First-principles data

According to DFT (PBEsol), a substitutional chlorine impurity at the tellurium site (Cl_Te) (site 4 of 4) in Pb7SSe2Te4 (P1, #1) (1 in 8) has a substitutional energy of -0.62 eV. According to r²SCAN+rVV10, a substitutional chromium impurity at the tungsten site (Cr_W) (site 1 of 2) in W2VSnS8 (Cm, #8) (1 in 4) (remark: doubtful: it includes the strain energy of another functional's geometry) has a substitutional energy of 0.74 eV. At the rev-vdW-DF2 level, a substitutional gallium impurity at the germanium site (Ga_Ge) (site 3 of 5) in SnGe5S3Te3 (P1, #1) (1 in 10) (remark: doubtful: it includes the strain energy of another functional's geometry) shows a substitutional energy of 0.02 eV. At the DFT (PBEsol) level, a substitutional arsenic impurity at the oxygen site (As_O) (6-fold site) in T′-La2CuO4 (1 in 20) shows a substitutional energy of 4.49 eV. At the DFT (PBEsol) level, a substitutional fluorine impurity at the oxygen site (F_O) (2-fold site) in CdPtRh2O6 (Cmmm, #65) (1 in 24) shows a substitutional energy of -1.02 eV. At the DFT-LDA level, a substitutional potassium impurity at the hafnium site (K_Hf) in Hf2Ge (I4/mcm, #140) (1 in 16) (remark: doubtful: it includes the strain energy of another functional's geometry) shows a substitutional energy of 4.94 eV. At the HSE06 hybrid DFT level, a substitutional indium impurity at the tin site (In_Sn) in Sn2Si3C2Ge3 (C2, #5) (1 in 6) (remark: doubtful: it includes the strain energy of another functional's geometry) shows a substitutional energy of 0.49 eV. According to HSE06 hybrid DFT, B substituting for C in Ta4GaAlC2 (P-6m2) (1 in 8) (remark: doubtful: it includes the strain energy of another functional's geometry) has a substitutional energy of 0.04 eV.